When trigonal zirconium tin platinum sulfide (Zr2SnPtS8) (P3m1) is calculated with optB88-vdW (remark: doubtful: it includes the strain energy of another functional's geometry), the energy of formation is -1.15 eV/atom.
When orthorhombic Mg3SSe2 (Immm) (+1% equibiaxial strain in (001)) is calculated with r²SCAN, the energy relative to the unstrained cell is 1.802 meV/atom and the mean in-plane stress, positive in tension is 1.516 GPa.
We ran r²SCAN on cubic zinc mercury sulfide (ZnHg3S4) (P-43m) and found that its mean lattice thermal conductivity at 300 K is 0.864 W/(m K) and its mean lattice thermal conductivity at 300 K with a single isotope of each element is 0.869 W/(m K).
When TaRuNiAl (P4mm) is calculated with GGA-PBEsol, the density of states within about 0.2 eV of the Fermi level is 0.816 states/eV per atom, the mean Fermi velocity is 3.495 10⁵ m/s, the shear modulus (Hill average) is 67.59 GPa, the Young's modulus (Hill average) is 183.2 GPa, the elastic constant C11 is 281.4 GPa and the elastic constant C12 is 150.8 GPa.
When orthorhombic barium tantalum oxide (Ba2Ta2O7) (Imma) (sheared by +2.4% between the [001] and [010] axes) is calculated with GGA-PBEsol, the energy relative to the unstrained cell is 2.571 meV/atom and the shear stress is 2.347 GPa.
As measured, VSe2 (P-3m1) has a = 3.36, c = 6.09 Å (1T). We ran r²SCAN+rVV10 on 1T-VSe2 (P-3m1) and found that its lattice constant a is 3.409 Å, its lattice constant c is 6.114 Å, its density is 5.636 g/cm³, its mean distance to the nearest neighbour is 2.493 Å and its mean distance from V to its 6 nearest neighbours is 2.493 Å.
When hexagonal titanium palladium arsenide (Ti6PdAs2) (P-62m) is calculated with r²SCAN, the energy of formation is -0.73 eV/atom.
We ran GGA-PBEsol on rhombohedral InAl3PSb3 (R3m) (-1% axial strain in the [11-20] direction) and found that its energy relative to the unstrained cell is 0.708 meV/atom and its uniaxial stress, positive in tension is -0.809 GPa.